[rev-vdW-DF2] H-elimination step cyclo[C(CHCH)CH(O)CHCHCHCH]* → cyclo[C(CHC)CH(O)CHCHCHCH]* + H* on an Ru(101̄5) slab: C-H distance in the transition state (breaking bond) = 1.47 Å, magnitude of the transition state's imaginary frequency (rigid slab) = 701 cm-1, net Bader charge on the adsorbate in the transition state = -1.43 e, zero-point correction to the forward barrier = -0.08 eV